DFT results

formula  symmetry  case  theory  result
Ti2CN  I41/amd  Cd migration by the vacancy mechanism, an ordered alloy, on Ti's site, paired with a vacancy of Ti  r2SCAN meta-GGA  Bader charge of Cd (in the lowest state) 0.97 e; magnetic moment of Cd (in the lowest state) 0 μB; relaxation volume (in the lowest state) 5.6 Å³; shortest Cd-C distance (in the lowest state) 2.18 Å; shortest Cd-N distance (in the lowest state) 2.22 Å
zincblende cadmium telluride  F-43m  tin on the cadmium site, charge +2, atom: Cd with 4 Te at 2.81 to 2.96 Å, 4.7 Å from the defect  r2SCAN meta-GGA  Bader charge of Cd (ground state) 0.59 e; change in the Bader charge of Cd (from the perfect crystal) -0.01 e